{"compound": "gaseous BClI2", "system": "name: chlorodiiodoborane", "method": "G0W0@ωB97X-D3(BJ)//ωB97X-D3(BJ)", "remark": "not checked against measurements", "ionisation energy of occupied level 10, counted from the highest, degenerate levels grouped [eV]": 21.5, "ionisation energy of occupied level 11, counted from the highest, degenerate levels grouped [eV]": 22.3, "ionisation energy of occupied level 12, counted from the highest, degenerate levels grouped [eV]": 26.4}